{"formula": "α-cristobalite SiO2(101) with 4.9 single silanols per nm²", "case": "etch step (*O)3SiF + CF4(g) → (*O)2SiF2 + *OCF3 (CF4 breaking the Si-O back bond), 1.63 nm² cell", "xc": "HSE06-D3(BJ)//r2SCAN+rVV10 with a ωB97M-V cluster correction", "remark": "r2SCAN+rVV10 missed its lab check on barriers", "ΔE‡ relative to the adsorbed reactants [eV]": 3.64, "transition-state energy minus the sum of the isolated reactant energies [eV]": 3.46, "back-reaction barrier [eV]": 3.01, "overall activation barrier ΔE‡ (largest uphill difference between any state and a subsequent one) [eV]": 3.64}
{"formula": "Cl-covered Si(111)", "case": "reaction SiH2(g) + Cl* → SiH2Cl* (insertion in a surface bond) at a surface Si atom, 1.15 nm² cell", "xc": "RPBE//r2SCAN+rVV10", "remark": "not checked against measurements; other bonds change too; the saddle covers only part of the step; the saddle may be that of another motion", "barrier height with respect to an intermediate [eV]": 2.35}